Calculations on Mn2Fe2PdNi3 (#12) with PET-OMat-S (machine-learned potential) yield a volume per atom of 12 Å³/atom.